Calculated properties

| compound | space group | theory | remark | result |
|---|---|---|---|---|
| Be₂Si₂As₃P | C2, no. 5 | r²SCAN+SOC | - | undoped Seebeck coefficient along the best-conducting direction at 600 K -60 μV K⁻¹; undoped Seebeck coefficient along the best-conducting direction at 900 K 9 μV K⁻¹ |
| Ge₇Si₂₅ | P1, no. 1 | HSE06+SOC | - | intrinsic Seebeck coefficient along the second most conductive axis at 900 K -24 μV K⁻¹ |
| Ge₅Te₄Se | I4/mmm, no. 139 | HSE06+SOC | - | intrinsic S_cc(600 K) 57 μV K⁻¹; intrinsic S_cc(900 K) 38 μV K⁻¹ |
| Al₃AgAs₂Te₂ | P4̄m2, no. 115 | r²SCAN+SOC | The undoped crystal's own electrons and holes change the coefficient by 10 μV/K or more up to 10¹⁸ per cm³ at 900 K, and the second set's often at heavier doping and lower temperature too. Those values hang on the gap, and on giving electrons and holes the same relaxation time. r2SCAN usually makes a gap too narrow. HSE06 gives these bands a gap of 1.46 eV | intrinsic S_cc(600 K) 236 μV K⁻¹ |
| MgSrBaP₂ | Cmc2₁, no. 36 | r²SCAN+SOC | - | S_a (undoped, 600 K) -694 μV K⁻¹; Seebeck tensor component S_bb at 600 K without doping -363 μV K⁻¹; intrinsic S_cc(600 K) 73 μV K⁻¹ |
| FeP4 | C2221 | HSE06+SOC | - | S_a (undoped, 900 K) -145 μV K⁻¹; Seebeck tensor component S_bb at 900 K without doping -194 μV K⁻¹; intrinsic S_cc(900 K) -154 μV K⁻¹ |
| Sr2Mg2P3 | C2/m | r²SCAN+SOC | The undoped crystal's own electrons and holes change the coefficient by 10 μV/K or more up to 10¹⁹ per cm³ at 900 K, and the second set's often at heavier doping and lower temperature too. Those values hang on the gap, and on giving electrons and holes the same relaxation time. r2SCAN usually makes a gap too narrow. HSE06 gives these bands a gap of 1.10 eV | intrinsic Seebeck coefficient at 900 K -26 μV K⁻¹ |
| Al₅AgTe₈ | P4̄2m, no. 111 | r²SCAN+SOC | The undoped crystal's own electrons and holes change the coefficient by 10 μV/K or more up to 10¹⁸ per cm³ at 900 K, and the second set's often at heavier doping and lower temperature too. Those values hang on the gap, and on giving electrons and holes the same relaxation time. r2SCAN usually makes a gap too narrow. HSE06 gives these bands a gap of 1.63 eV | S_a (undoped, 600 K) -92 μV K⁻¹; intrinsic S_cc(600 K) -1190 μV K⁻¹ |
| Ba4Sn2O | P21/m | r²SCAN+SOC | The undoped crystal's own electrons and holes change the coefficient by 10 μV/K or more up to 10²⁰ per cm³ at 300 K, up to 10²⁰ at 600 K and up to 10²⁰ at 900 K, and the second set's often at heavier doping and lower temperature too. Those values, of which some even have their sign reversed, hang on the overlap, and on giving electrons and holes the same relaxation time. r2SCAN can close a real gap. HSE06 gives these bands no gap | intrinsic Seebeck coefficient along the second most conductive axis at room temperature 8 μV K⁻¹ |
| covellite CuS | P63/mmc | HSE06+SOC | - | intrinsic S_cc(600 K) 9 μV K⁻¹ |
| Sb₈Te₉ | R3̄m, no. 166 | HSE06+SOC | - | S_a (undoped, 300 K) 41 μV K⁻¹; S_a (undoped, 600 K) 0 μV K⁻¹; S_a (undoped, 900 K) -20 μV K⁻¹; intrinsic S_cc(300 K) 164 μV K⁻¹ |
| GeNb₂O₆ | C2/c, no. 15 | r²SCAN+SOC | - | intrinsic Seebeck coefficient at 900 K 145 μV K⁻¹ |
| Sn₃Rh₉Y₃Si₂ | P6̄2m, no. 189 | r²SCAN+SOC | The undoped crystal's own electrons and holes change the coefficient by 10 μV/K or more up to 10²¹ per cm³ at 300 K, up to 10²¹ at 600 K and up to 10²¹ at 900 K, and the second set's often at heavier doping and lower temperature too. Those values, of which some even have their sign reversed, hang on the overlap, and on giving electrons and holes the same relaxation time. HSE06 gives these bands no gap | intrinsic Seebeck coefficient at room temperature -6 μV K⁻¹ |
| beta-LaS₂ | - | HSE06+SOC | - | S_a (undoped, 600 K) -106 μV K⁻¹; Seebeck tensor component S_bb at 600 K without doping -1092 μV K⁻¹; intrinsic S_cc(600 K) -331 μV K⁻¹ |
| MgSr₂AsP | Cmc2₁, no. 36 | HSE06+SOC | - | Seebeck tensor component S_bb at 900 K without doping -211 μV K⁻¹ |
| CaSn2S3 | I4/mmm | r²SCAN+SOC | The undoped crystal's own electrons and holes change the coefficient by 10 μV/K or more up to 10¹⁹ per cm³ at 600 K and up to 10¹⁹ at 900 K, and the second set's often at heavier doping and lower temperature too. Those values hang on the gap, and on giving electrons and holes the same relaxation time. r2SCAN usually makes a gap too narrow. HSE06 gives these bands a gap of 0.47 eV | intrinsic S_cc(900 K) 1 μV K⁻¹ |
| AgCu2NbSe4 | P-42m | HSE06+SOC | - | S_a (undoped, 900 K) 13 μV K⁻¹ |
| BeAs₂ | P2₁/c, no. 14 | HSE06+SOC | - | intrinsic Seebeck coefficient at 600 K 73 μV K⁻¹ |
| SrBaTe₄ | P4/nbm, no. 125 | HSE06+SOC | - | S_a (undoped, 600 K) 2 μV K⁻¹ |
| BiAsSe₃ | P2₁/m, no. 11 | HSE06+SOC | - | intrinsic Seebeck coefficient at room temperature -430 μV K⁻¹ |
| CaTe₂ | I4/mcm, no. 140 | HSE06+SOC | - | intrinsic Seebeck coefficient at room temperature 39 μV K⁻¹ |
| AuLaBaS₃ | Cmcm, no. 63 | r²SCAN+SOC | - | intrinsic Seebeck coefficient at 900 K -490 μV K⁻¹ |
| ZrOTe | P4/nmm, no. 129 | r²SCAN+SOC | The undoped crystal's own electrons and holes change the coefficient by 10 μV/K or more up to 10¹⁸ per cm³ at 600 K and up to 10¹⁹ at 900 K, and the second set's often at heavier doping and lower temperature too. Those values hang on the gap, and on giving electrons and holes the same relaxation time. r2SCAN usually makes a gap too narrow. HSE06 gives these bands a gap of 1.04 eV | intrinsic Seebeck coefficient at room temperature 436 μV K⁻¹ |
| Cd₅OS₄ | I4̄m2, no. 119 | HSE06+SOC | - | S_a (undoped, 900 K) -679 μV K⁻¹; intrinsic S_cc(900 K) -924 μV K⁻¹ |